DFT results

Si vacancy near the interface of SiO$_{2}$ on the (0001) and (000-1) faces of 4H-SiC, depth 5.8 Å in 4H-SiC from interface 1, Si-face (0001) 4H-SiC/SiO$_{2}$, 4-fold C-coordinated site | HSE06 (remark: one site in one model; this method missed its lab check) | isotropic C-13 hyperfine coupling of the atom with the most spin (charge state -3) 150.6 MHz